DFT results

Within r²SCAN, TiPt12Sn3 [P4/mmm] is found to have an unscreened plasma energy of the conduction electrons of 2.06 eV, a lowest of the three principal unscreened plasma energies of 1.85 eV, a ħω of the lowest plasmon of 22.87 eV, a solar absorptance at zero transmittance of 41 %, a visible light transmittance of a 10 nm film of 11 % and a width of the photon-energy range with hyperbolic dispersion of 0.00 eV. Y3RhIr2In3 [P-62m] was studied in r²SCAN, where its unscreened plasma energy of the conduction electrons equals 3.32 eV, its lowest of the three principal unscreened plasma energies equals 2.76 eV, its ħω of the lowest plasmon equals 13.56 eV, its solar absorptance at zero transmittance equals 41 %, its visible light transmittance of a 10 nm film equals 28 % and its width of the photon-energy range with hyperbolic dispersion equals 0.00 eV. Within r²SCAN, YPdAs [P6_3/mmc] is found to have an unscreened plasma energy of the conduction electrons of 1.98 eV, a lowest of the three principal unscreened plasma energies of 1.66 eV, a ħω of the lowest plasmon of 14.63 eV, a solar absorptance at zero transmittance of 53 %, a visible light transmittance of a 10 nm film of 24 % and a width of the photon-energy range with hyperbolic dispersion of 0.00 eV. Within r²SCAN, Sr3In7Ga2 [Cmmm] is found to have an unscreened plasma energy of the conduction electrons of 4.22 eV, a lowest of the three principal unscreened plasma energies of 3.38 eV, a ħω of the lowest plasmon of 11.28 eV, a Q_LSP (−ε′/ε″) at 633 nm of 0.24, a solar absorptance at zero transmittance of 35 % and a visible light transmittance of a 10 nm film of 20 %. Within r2SCAN+rVV10, Ag3Br2Cl2 [P-1] is found to have an unscreened plasma energy of the conduction electrons of 2.22 eV, a lowest of the three principal unscreened plasma energies of 0.33 eV, a ħω of the lowest plasmon of 2.03 eV, an above-plasmon transparency window width of 1.99 eV, a solar absorptance at zero transmittance of 63 % and a visible light transmittance of a 10 nm film of 97 %. Ca2YPd3 [Cmmm] was studied in r²SCAN, where its unscreened plasma energy of the conduction electrons equals 4.92 eV, its lowest of the three principal unscreened plasma energies equals 4.78 eV, its ħω of the lowest plasmon equals 9.96 eV, its Q_LSP (−ε′/ε″) at 633 nm equals 1.2, its solar absorptance at zero transmittance equals 34 % and its visible light transmittance of a 10 nm film equals 48 %. Nb2Ru5Ge [Pbam] was studied in r²SCAN, where its unscreened plasma energy of the conduction electrons equals 3.43 eV, its lowest of the three principal unscreened plasma energies equals 2.66 eV, its solar absorptance at zero transmittance equals 41 %, its visible light transmittance of a 10 nm film equals 11 %, its width of the photon-energy range with hyperbolic dispersion equals 0.00 eV and its mean interband ε″ (800–2500 nm) equals 38. LaNiRhIn2 [P4/nmm] was studied in r²SCAN, where its unscreened plasma energy of the conduction electrons equals 3.57 eV, its lowest of the three principal unscreened plasma energies equals 2.93 eV, its ħω of the lowest plasmon equals 11.46 eV, its Q_LSP (−ε′/ε″) at 633 nm equals 0.20, its solar absorptance at zero transmittance equals 40 % and its visible light transmittance of a 10 nm film equals 27 %. Within r²SCAN, Nb2MoRh [P4/mmm] is found to have an unscreened plasma energy of the conduction electrons of 5.67 eV, a lowest of the three principal unscreened plasma energies of 5.49 eV, a ħω of the lowest plasmon of 10.50 eV, a Q_LSP (−ε′/ε″) at 633 nm of 0.35, a solar absorptance at zero transmittance of 34 % and a visible light transmittance of a 10 nm film of 13 %. ScNi4Ag [F-43m] was studied in r²SCAN, where its unscreened plasma energy of the conduction electrons equals 3.24 eV, its ħω of the lowest plasmon equals 8.70 eV, its Q_LSP (−ε′/ε″) at 633 nm equals 0.57, its solar absorptance at zero transmittance equals 36 %, its visible light transmittance of a 10 nm film equals 26 % and its mean interband ε″ (800–2500 nm) equals 55. Within r²SCAN, Mn3Ir [P4/mmm] is found to have an unscreened plasma energy of the conduction electrons of 3.53 eV, a lowest of the three principal unscreened plasma energies of 3.16 eV, a ħω of the lowest plasmon of 13.66 eV, a solar absorptance at zero transmittance of 47 %, a visible light transmittance of a 10 nm film of 20 % and a width of the photon-energy range with hyperbolic dispersion of 0.00 eV. SrBi [P4/mmm] was studied in r2SCAN+rVV10, where its unscreened plasma energy of the conduction electrons equals 5.28 eV, its lowest of the three principal unscreened plasma energies equals 3.42 eV, its ħω of the lowest plasmon equals 2.78 eV, its above-plasmon transparency window width equals 0.00 eV, its solar absorptance at zero transmittance equals 50 % and its visible light transmittance of a 10 nm film equals 55 %. BaSrCa2Rh [P4/mmm] was studied in r²SCAN, where its unscreened plasma energy of the conduction electrons equals 2.59 eV, its lowest of the three principal unscreened plasma energies equals 2.48 eV, its ħω of the lowest plasmon equals 5.37 eV, its Q_LSP (−ε′/ε″) at 633 nm equals 0.13, its solar absorptance at zero transmittance equals 48 % and its visible light transmittance of a 10 nm film equals 39 %. Within r²SCAN, Pd3AgB [Pm-3m] is found to have an unscreened plasma energy of the conduction electrons of 2.94 eV, a ħω of the lowest plasmon of 23.00 eV, a Q_LSP (−ε′/ε″) at 633 nm of 0.27, a solar absorptance at zero transmittance of 38 %, a visible light transmittance of a 10 nm film of 21 % and a mean interband ε″ (800–2500 nm) of 41. ErPdAl [P-62m] was studied in r²SCAN, where its unscreened plasma energy of the conduction electrons equals 4.49 eV, its lowest of the three principal unscreened plasma energies equals 3.73 eV, its ħω of the lowest plasmon equals 14.89 eV, its Q_LSP (−ε′/ε″) at 633 nm equals 0.04, its solar absorptance at zero transmittance equals 40 % and its visible light transmittance of a 10 nm film equals 32 %. Within r²SCAN, HfTi2NiIr2Al3 [Amm2] is found to have an unscreened plasma energy of the conduction electrons of 1.47 eV, a lowest of the three principal unscreened plasma energies of 0.68 eV, a ħω of the lowest plasmon of 17.47 eV, a solar absorptance at zero transmittance of 43 %, a visible light transmittance of a 10 nm film of 20 % and a width of the photon-energy range with hyperbolic dispersion of 0.00 eV.